Calculated properties

When LaAu3O6 (P-3m1) is calculated with HSE06, the calculated lowest direct bandgap is 3.57 eV.

When rubidium arsenide (RbAs) (P2<sub>1</sub>2<sub>1</sub>2<sub>1</sub>) is calculated with r2SCAN+rVV10, the net spin moment is 0.00 μB per atom.

We ran r2SCAN on Cu7O8 (P2/m) and found that its formation energy from the elements is -0.69 eV per atom.

We ran PBE on Heusler Ni2ZrIn (Fm-3m) and found that its cell volume per atom is 15.8 A^3/atom.

When rubidium protactinium selenide (RbPaSe<sub>3</sub>) (I4/mcm) is calculated with r2SCAN+rVV10, the calculated lowest direct bandgap is 1.17 eV.

When sodium nickel manganese chloride (Na<sub>2</sub>NiMn<sub>4</sub>Cl<sub>13</sub>) (C2/m) is calculated with r2SCAN+U, the cell volume per atom is 23.5 A^3/atom.

We ran r2SCAN on Li<sub>3</sub>SbO<sub>4</sub> (C2/c) and found that its net spin moment is 0.00 μB per atom.

When stannite Cu<sub>2</sub>HgSnS<sub>4</sub> is calculated with PBE, the cell volume per atom is 22.0 A^3/atom.